## Ca₂SiO₄ (dicalcium silicate) (space group C2/c), (001) facet, 8.9-Å-thick slab
HSE06 hybrid DFT results
⟨dNN⟩: 1.823 Å
slab thickness between the outermost nuclei: 7.906 Å
minimum interatomic distance: 1.624 Å

## Sn2Ge3 (space group C2/m), P substituting for Ge (site 2 of 3), 1 in 18
r2SCAN meta-GGA results
density of electronic states g(E) within roughly 0.4 eV on either side of the Fermi level: 0.158 states/eV per atom

## Na2ZnSn2S6 (space group Fdd2), Hg substituting for Na, 1 in 8
r²SCAN+rVV10 results
substitution energy E_sub: 3.14 eV

## Y₂Pd₃RhGe₄ (space group C222), Co on the Pd site (4-fold site), 1 in every 9 substituted
HISS results
density of electronic states g(E) within roughly 0.4 eV on either side of the Fermi level: 0.341 states/eV per atom

## TiMo₃C₂N₂ (space group P3m1), neutral H interstitial defect, cell size N_atoms = 32
HSE06 hybrid DFT results
density of electronic states g(E) within roughly 0.4 eV on either side of the Fermi level: 0.217 states/eV per atom
spin polarization around the Fermi energy: -10.55 %
net spin magnetization integrated over the cell: 2.61 Bohr magnetons
maximum local spin moment: 0.416 Bohr magnetons

## AgSbS₂ (silver antimony sulfide) (space group P1̄), neutral Ag-on-S antisite defect (next to 2 Ag and 1 Sb), 32-atom supercell, referenced to the pure elements
MACE-MPA-0 (machine-learned potential) results
energy of formation: 1.80 eV

## Hf5In2 (space group C2/m), (100) surface, 18.9 Å film
HSE12s results
density of electronic states g(E) within roughly 0.2 eV on either side of the Fermi level: 0.666 states/eV per atom

## MoSiC₂ (space group R3m)
DFT (PBEsol) results
remark: doubtful: the average over energy may be far from the value at the Fermi level itself, and can even change the other way
density of electronic states g(E) within roughly 0.4 eV on either side of the Fermi level: 0.482 states/eV per atom

## InGaSe₂ (space group Pmm2), isolated sheet, 2 ML
vdW-DF2 results
energy of cleavage: 0.22 J/m²

## NiCu5 (space group P-3m1), (10-10) surface, 8.7 Å film
r2SCAN meta-GGA results
surface formation energy: 1.94 J/m²

## BaTiBi₃(101̄0) slab (space group P6₃/mmc), 6.5-Å-thick slab
DFT (PBEsol) results
workfunction: 3.83 eV

## Sr₂MgNiIn₆(101̄0) slab (space group P3̄m1), 6.0-Å-thick slab
SevenNet-0 (machine-learned potential) results
surface formation energy: 0.41 J/m²

## La2CoAg (space group P21/m)
r2SCAN meta-GGA results
density of electronic states g(E) within roughly 0.2 eV on either side of the Fermi level: 0.684 states/eV per atom

## tetragonal iron disilicide, Cu on the Fe site, 1 in every 8 substituted
DFT-LDA results
density of electronic states g(E) within roughly 0.4 eV on either side of the Fermi level: 0.406 states/eV per atom
spin polarization around the Fermi energy: 16.15 %
net spin magnetization integrated over the cell: 1.501 Bohr magnetons
maximum local spin moment: 0.321 Bohr magnetons

## ferroelectric LiTaO3 (space group R3c), Rh substituting for Li, 1 in 8
optB88-vdW results
net spin magnetization integrated over the cell: 2.001 Bohr magnetons
maximum local spin moment: 1.508 Bohr magnetons

## Ca₃GaN (space group Pm3̄m), P on the N site, 1 in every 7 substituted
EV93 results
remark: doubtful: the average over energy may be far from the value at the Fermi level itself, and can even change the other way
density of electronic states g(E) within roughly 0.4 eV on either side of the Fermi level: 0.668 states/eV per atom

## Co₂ZrGe₂(100) slab (space group I4/mmm), 5.7-Å-thick slab
HISS+SOC results
remark: doubtful: it includes the strain energy of another functional's geometry
surface formation energy: 2.41 J/m²

## HoCu₂Si₂(100) slab (space group I4/mmm), 7.8-Å-thick slab
MACE-MPA-0 (machine-learned potential) results
surface formation energy: 1.57 J/m²

## V5Ir (space group Cmmm), (010) surface, 12.5 Å film
DFT-LDA results
remark: doubtful: it includes the strain energy of another functional's geometry
surface formation energy: 3.65 J/m²

## Fe₃Pt₂Ni (space group C2/m)
PET-OMat-S (machine-learned potential) results
ΔEf: -0.13 eV atom⁻¹

## MgV₂P₂O₁₀ (space group C2/m), Al on the vanadium site, 1 in every 6 substituted
r2SCAN meta-GGA results
a: 8.784 Å
length of lattice vector b: 6.327 Å
c-axis length: 6.333 Å
average distance from the impurity site to its closest neighbour: 1.807 Å
volume change per atom: -1.442 %

## SnPt₃Se₈ (space group C2/m), Ga on the Pt site (site 1 of 2), 1 in every 6 substituted
rVV10 results
remark: doubtful: it relaxed to a cell whose proportions differ from the given one's by over 8%
substitution energy E_sub: 0.13 eV

## Cs₂HfBr₄ClI (space group I4mm)
r2SCAN meta-GGA results
ΔEf: -2.02 eV atom⁻¹

## CsPbInCl6 (space group P312)
PET-OMat-S (machine-learned potential) results
ΔEf: -1.56 eV atom⁻¹